First-principles data

Q: What does DFT-PBEsol give for WPd2Ag (P4/mmm, #123) (biaxially strained by +1.5% in the (001) plane)?
A: The lowest optical phonon at the zone centre (negative if imaginary) is 96.36 cm⁻¹.

Experiment gives unstrained ZrSe3 (ZrSe3 type, P21/m) an optical gap of 1.25 eV.
Q: What does optB86b-vdW give for ZrSe3 (zirconium triselenide) (P21/m, #11) (+1% uniaxial strain parallel to [010])?
A: The theoretical band gap is 0.43 eV.